Calculated properties

Crystal & System & Theory & Remark & Result \\
\hline
H-terminated 4H-SiC(000-1) (except at the reaction site) & reaction SiH3* + H* → SiH2* + H2(g) (elimination from an adsorbed fragment; the group's H leaves with the other site's H) at two neighbouring top atoms (C-SiH3 and C-H), computational cell spanning 0.98 nm^2 & r2SCAN+rVV10 & - & H-H distance at the transition state (a bond that the reaction forms) 0.90 Å; Si-H distance at the transition state (a bond that the reaction breaks) 1.82 Å; C-H distance at the transition state (a bond that the reaction breaks) 1.74 Å; lower bound on the transition state's imaginary frequency 1126 cm-1 \\
amorphous WO3 with 4.1 OH per nm² (a model of tungsten's native oxide) & reaction O-H* + MoCl5 → O-MoCl4* + HCl at a full inhibitor layer of bis(dimethylamino)dimethylsilane (bound by SiMe2(NMe2)2 + 2 H* → SiC4H13N* + C2H7N; 2.0 per nm²), less one molecule per cell,, 1.46 nm² cell, gas at 10 Pa & transition-state theory on r2SCAN+rVV10 & not checked against measurements; a product has no bond to the surface, and might desorb; a structure isn't fully relaxed; a surface atom is drawn up, over an unknown barrier; from a constrained structure, not a true saddle; one patch of a glass that a learned potential made; with estimated vibrations & log10 of the net rate per site in s⁻¹, ignoring competing reactions (250 °C) 4.1; log10 of the net rate per site in s⁻¹, ignoring competing reactions (400 °C) 4.1; log10 of the net rate per site in s⁻¹, ignoring competing reactions (550 °C) 4.0 \\
bond cleavage in SiH$_{3}$SiH$_{2}$SiH$_{2}$* yielding SiH$_{3}$SiH$_{2}$* and SiH$_{2}$* on the Sc/Si-terminated (010) facet of ScSi (axes chosen so that c < a < b) & - & harmonic transition-state theory on optB88-vdW//rev-vdW-DF2 & the same calculation in rev-vdW-DF2 missed its lab check on barriers; the program warned about an electronic state & log10 of the forward rate constant in s⁻¹ (200 °C) 6.1; log10 of the forward rate constant in s⁻¹ (300 °C) 7.3; log10 of the forward rate constant in s⁻¹ (400 °C) 8.1; log10 of the backward rate constant in s⁻¹ (300 °C, per site at unit coverages) 3.4 \\
β-Si3N4(0001) with 6.0 NH2 and 6.0 NH per nm² & C atom (in C5H13O2Si; bonded to 3 H and C) of the adsorbed product of the step N-H* + Si(nPr)(OMe)3 → N-Si(nPr)(OMe)2* + MeOH, coverage 0.67 per nm² & r2SCAN ΔSCF on r2SCAN+rVV10 geometries & its lab check passed, but had no case like this; the product may have lower forms & core-level C 1s binding energy (from the vacuum level of the adsorbate-free surface, calibrated to one measured line) 289.40 eV \\
non-crystalline In–Ga–Zn oxide with [In]:[Ga]:[Zn] = 4:2:3 & O atom (bonded to 3 In and 1 Zn; 3.01 Å from the defect) at an O vacancy (charge 0; the missing O was bonded to 2 In and 1 Ga; nearest metals Ga at 1.4 Å, In at 1.8 Å, In at 2.3 Å, Zn at 2.7 Å and Zn at 3.4 Å) & LAK on r2SCAN geometries & such values missed their lab check; a learned potential made the glass & quadrupole coupling C_Q of ¹⁷O -2.14 MHz \\
ring fragment cyclo[C(CH$_{2}$CH$_{3}$)(SiI$_{2}$)CHCHCHCH] adsorbed on the Si-terminated CoSi$_{2}$(111) facet & - & rev-vdW-DF2 & this method missed its lab check; some starts fell apart, so it may be short-lived & formation energy (against CH4(g), SiH4(g), HI(g) and H2(g)) 4.10 eV \\
second transition state in the aqueous cleavage of the Si-O bond of SiF3-OSi(OH)3 (a cluster model of SiO2) by HF with H3PO4 & 3 further explicit waters, etchant at 1 mol/L, its parts already together, associative path; at this point: Si-O forms & B3LYP-D4/C-PCM & - & Si-O distance (bond to the leaving group) 1.692 Å; magnitude of the imaginary frequency 56 cm-1; Si-O distance (forming bond) 2.865 Å; angle between the forming bond and the bond to the leaving group 76 degrees \\
ZnO & Si atom occupying a Zn lattice site (Si$_{Zn}$), charge +2, C3v symmetry, local vibrational mode: the 3rd highest of 3, mostly of atoms other than the defect's Si & r²SCAN & its lab check passed, but had no case like this & harmonic wavenumber 771 cm-1 \\
amorphous InGaZnO4 of low density (5.24 g/cm³) & O atom (bonded to 4 In; 3.98 Å from the defect) at an O vacancy holding one H (charge -1; as H on metal; the missing O was bonded to 2 In and 2 Zn; nearest metals In at 1.7 Å, Zn at 1.8 Å, In at 2.1 Å, Zn at 2.3 Å and Ga at 3.4 Å) & r²SCAN & not checked against measurements; a learned potential made the glass; it may ionize in a larger cell; metals trap two of the electrons, and in HSE06 such forms are almost never as stable as charge +1; without the cell's charged background, about 0.2 eV higher per unit of positive charge; with the core hole its sign may differ & initial-state O 1s binding-energy shift (relative to its element's mean in the defect-free film) -0.44 eV; initial-state O 1s binding-energy shift (relative to the same atom without the defect) -0.14 eV \\
AlHF$_{2}$ on Ir(111) & - & r2SCAN+rVV10//rev-vdW-DF2 & the same calculation in rev-vdW-DF2 missed its lab check on binding energies; a bond is so stretched that an adsorbate may be little more than its pieces & harmonic free energy of adsorption at 10 Pa (200 °C) -1.86 eV; harmonic free energy of adsorption at 10 Pa (300 °C) -1.61 eV; harmonic free energy of adsorption at 10 Pa (400 °C) -1.37 eV \\
an O vacancy with added N near the interface of amorphous Al2O3 on amorphous InGa3Zn2O8 & 0.7 Å into the amorphous Al2O3 from interface 1 & TASK & one site in one model; the glass itself may hold the carrier; includes a wider rearrangement of the stack; the same calculation in HSE06 missed its lab check & transition level above valence band of amorphous InGa3Zn2O8 (+1/0) 0.77 eV \\
Ge(110) surface covered with adsorbed hydrogen & reaction H* + H* → H2(g) (recombinative desorption) at two top atoms that surface each other across a trough (Ge-H and Ge-H), 1.36 nm² simulation cell & r2SCAN+rVV10 & - & zero-point correction to the activation barrier -0.08 eV; zero-point correction to the reaction energy (to the separated products) -0.14 eV \\
gaseous PdCl & name: palladium monochloride & ωB97M-V//ωB97X-D3(BJ) & - & change in the cation's energy on relaxing from the neutral's geometry -0.03 eV; change in the anion's energy on relaxing from the neutral's geometry -0.04 eV \\
cobalt interstitial in amorphous Si$_{3}$N$_{4}$ & averaged over the lowest-energy site in each cell & HSE06 on r2SCAN geometries & not checked against measurements; a learned potential made the glass; the guest binds to a flaw of the glass in some cells & transition level above valence band (+2/+1) 1.65 eV; transition level above valence band (+1/0) 2.25 eV \\
V_O defect in the interface region of a-ZrO$_{2}$ on a-Al$_{2}$O$_{3}$ & layer: amorphous Al$_{2}$O$_{3}$, distance from interface 2: 2.0 Å, bonded atoms: 3 Al + 1 Zr, Fermi level: VBM of a-ZrO$_{2}$, reference: O$_{2}$ molecules & r²SCAN & one site in one model; includes a wider rearrangement of the stack; not converged with the cell's size; not checked against measurements & formation energy (charge +1) 3.67 eV \\
tin at the coherent interface between copper (111) and bilayer hexagonal BN & one solute per 0.66 nm² of interface, lattice-matched at 1:1 surface cells with a 0° twist, mismatch strain of 0.7% and 0.7% taken up by BN & rev-vdW-DF2 & the same calculation in r2SCAN missed its lab check; an idealized interface, with no sites tried inside the BN; includes a transfer of charge that parted faces wouldn't have & Rice-Wang change in the work of separation per solute atom (negative if embrittling) (solute on the BN fracture surface) 3.35 eV \\
the reaction Rh(CH2CHCH)* → Rh* + CH2CHCH* on Rh(211) & - & harmonic transition-state theory on r2SCAN+rVV10//rev-vdW-DF2 & the same calculation in rev-vdW-DF2 missed its lab check on barriers; the saddle has no imaginary mode on a rigid slab; the slab's lower magnetic state isn't used & log10 of the forward rate constant in s⁻¹ (200 °C) 8.3; log10 of the forward rate constant in s⁻¹ (300 °C) 9.0; log10 of the forward rate constant in s⁻¹ (400 °C) 9.5; log10 of the backward rate constant in s⁻¹ (300 °C, per site at unit coverages) 10.4 \\
reaction Mo(CO)6* → Mo(CO)5* + CO* on Si-terminated tetragonal MoSi2(112) precovered with 2.4 Cl per nm² & periodic surface cell of 1.65 square nanometres & harmonic transition-state theory on r2SCAN+rVV10//rev-vdW-DF2 & the same calculation in rev-vdW-DF2 missed its lab check on clean surfaces' barriers & log10 of the forward rate constant in s⁻¹ (200 °C) 5.0; log10 of the forward rate constant in s⁻¹ (300 °C) 5.9; log10 of the forward rate constant in s⁻¹ (400 °C) 6.6; log10 of the backward rate constant in s⁻¹ (300 °C, per site at unit coverages) 0.2; log10 of the reaction probability per collision from the gas (300 °C, if the layer doesn't block it) -6.0 \\
Si(001)-(2×1) with all other surface sites capped by H & reaction Si2H6(g) → SiH3* + SiH3* (dissociative adsorption) at the two atoms of one dimer (bare Ge and bare Ge), 2.36 nm² simulation cell & transition-state theory on RPBE//r2SCAN+rVV10 & r2SCAN+rVV10 missed its lab check on barriers & log10 of the rate of crossing the barrier in s⁻¹ (from the gas at 1 Torr, per free site, 400 °C) -6.6; log10 of the rate of crossing the barrier in s⁻¹ (from the gas at 1 Torr, per free site, 600 °C) -4.6; log10 of the rate of crossing the barrier in s⁻¹ (from the gas at 1 Torr, per free site, 800 °C) -3.3; log10 of the rate of crossing the barrier in s⁻¹ (from the gas at 1 Torr, per free site, 1000 °C) -2.4 \\
gas-phase ligand-exchange reaction SiBr$_{4}$ + SiH$_{3}$N(CH$_{3}$)$_{2}$ → SiBr$_{3}$N(CH$_{3}$)$_{2}$ + SiH$_{3}$Br & - & transition-state theory with Eckart tunneling on r2SCAN-D4//ωB97X-D3(BJ) & not checked against measurements; part of the path wasn't followed, so the barrier may be higher & log10 of the rate constant in cm³ molecule⁻¹ s⁻¹ (100 °C, high-pressure limit) -27.6; log10 of the rate constant in cm³ molecule⁻¹ s⁻¹ (200 °C, high-pressure limit) -25.1; log10 of the rate constant in cm³ molecule⁻¹ s⁻¹ (300 °C, high-pressure limit) -23.5; log10 of the rate constant in cm³ molecule⁻¹ s⁻¹ (400 °C, high-pressure limit) -22.3 \\
hydroxylated α-Al$_{2}$O$_{3}$ substrate, (0001) face, bridging OH site density 15.3 nm⁻² & reaction O-MoF5* + H2O → O-MoF4(OH)* + HF (co-reactant's ligand exchange; following O-H* + MoF6 → O-MoF5* + HF; the grafted Mo is bonded to one O of the surface), 1.37 nm² simulation cell & HSE06-D3(BJ)//r2SCAN+rVV10 & not checked against measurements & adsorption energy before reaction (negative if bound) -0.67 eV; reaction energy (from the separated reactants to the separated products, at the best site found) 0.10 eV; reaction energy (from the separated reactants to the adsorbed products, before desorption) -0.60 eV \\
neutral K atom interacting with a neutral In atom in vacuum & lowest electronic state found, classical scattering, repulsive part of the potential, K projectile on a stationary In target, lab-frame energy & scalar-relativistic r2SCAN & not checked against measurements & nuclear stopping cross section (at 134 eV) 229 eV Å²; nuclear stopping cross section (at 402 eV) 402 eV Å²; nuclear stopping cross section (at 1341 eV) 704 eV Å²; nuclear stopping cross section (at 4022 eV) 1040 eV Å² \\
HNMe2 adsorbed on amorphous SiO2 with 4.1 OH per nm² & undissociated, 0.69 molecules/nm² & RPA@PBEsol//r2SCAN+rVV10 & the same calculation in CCSD(T)-corrected RPA+rSE missed its lab check; one small patch, and a learned potential made the glass; the surface is metastable, as it has a lower form; at best metastable, as a reacted form is lower in r2SCAN+rVV10 & adsorption energy (negative if bound) -0.81 eV \\
filled skutterudite LaOs$_{4}$Sb$_{12}$ & geometry optimized at the r²SCAN level & r²SCAN & - & product ρλ of resistivity and mean free path (constant mean free path) 35.9 ×10⁻¹⁶ Ω m² \\
the reaction CH2C* → CH2* + C* on Ru/Si-terminated CsCl-type RuSi(110) & - & rev-vdW-DF2 & not checked against measurements & reaction energy (each species adsorbed separately) 1.28 eV \\
amorphous HfO$_{2}$ with 6.7 OH/nm² & reaction [C6H5S]* + HfCp(NMe2)3 → NMe2* + [C6H5S]Hf(C5H5)(NMe2)2 (HfCp(NMe2)3 = (cyclopentadienyl)tris(dimethylamido)hafnium) at a full inhibitor layer of benzenethiol (bound by PhSH + OH* → C6H5S* + H2O; 4.2 per nm²), less one molecule per cell,, 10 Pa gas pressure, 1.19 nm² cell & transition-state theory on ωB97M-V//r2SCAN+rVV10 & not checked against measurements; from a constrained structure, not a true saddle; one patch of a glass that a learned potential made; with estimated vibrations & log10 of the rate constant of the reaction from the adsorbed state in s⁻¹ (250 °C) -6.4 \\
H-occupied O vacancy in amorphous In-Ga oxide with In:Ga = 1:1 & charge state 0, H–Ga bond 1.63 Å, H–In bonds 2.14 and 2.43 Å, shortest H–O distance 2.57 Å & r²SCAN & a learned potential made the glass & Bader charge of H -0.44 e \\
non-crystalline In–Ga–Zn oxide with [In]:[Ga]:[Zn] = 2:3:1 & In atom (bonded to 6 O at 2.06 to 2.31 Å), pristine, quenched model 2 & r²SCAN & such values missed their lab check, which had only other elements; a learned potential made the glass; the sign means little, as η is near 1 & quadrupole coupling C_Q of ¹¹⁵In 201 MHz; field-gradient asymmetry η 0.94 \\
NO adsorbed on Mo(111) & periodic surface cell of 1.2 square nanometres & optB88-vdW//rev-vdW-DF2 & the surface itself rearranges; at best metastable in rev-vdW-DF2; a forced packing, past saturation & mean adsorption energy per adsorbate (negative if bound) (17.5 per nm²) -2.17 eV \\
lone Ru ad-atom on Pt(100) & - & RPBE & the same calculation in r2SCAN+rVV10 missed its lab check on barriers & hopping diffusion barrier in the easiest direction 1.130 eV; barrier for exchange with a surface atom 0.250 eV \\
planar-constrained hexagonal h-GaN with 8.33% of the cations replaced by Ca and 8.33% by Hf & fully relaxed Ga$_{40}$Ca$_{4}$Hf$_{4}$N$_{48}$ supercell, one special quasi-random structure & GGA-PBEsol & not checked against measurements & energy relative to the wurtzite phase 318.0 meV per formula unit \\
AlCl2 adsorbed on the Ni (111) facet & - & rev-vdW-DF2 & this method missed its lab check; some starts fell apart, so it may be short-lived & formation energy (against Al(s), HCl(g) and H2(g)) -3.69 eV \\